DFT results

At the PBEsol ΔSCF on r²SCAN geometries level, La on Hf's site next to S on O's site in monoclinic HfO2 (space group P21/c) (charge -1, on the O site with 3 Hf at 2.04 to 2.14 Å, atom: Hf with 6 O at 2.06 to 2.23 Å and 1 S at 2.42 Å, 2.4 Å from the defect) (remark: such values missed their lab check, which had only other elements; the frozen core may make Hf's shifts 10 to 20% too large) shows a core-level Hf 4f binding-energy shift (relative to the perfect crystal) of -0.47 eV.

At the PBEsol ΔSCF on HSE06 geometries level, a Hf atom (bonded to 6 O at 1.93 to 2.23 Å and 1 H at 2.10 Å; bonded to the added H; 1.3 Å into the monoclinic HfO2 from the interface) at interstitial H (charge -1; 0.5 Å into the amorphous SiO2 from the interface) in a stack of m-HfO2(001) on a-SiO2 (remark: atoms' shifts narrowly missed their lab check; one small model of the interface; the frozen core made Hf's shifts 21% too large in test molecules) shows a core-level Hf 4f binding-energy shift (relative to the mean line inside the monoclinic HfO2 without the defect) of -0.47 eV, an initial-state part of the Hf 4f shift (relative to the mean line inside the monoclinic HfO2 without the defect) of -0.53 eV and a final-state (screening) part of the Hf 4f shift (relative to the mean line inside the monoclinic HfO2 without the defect) of 0.06 eV.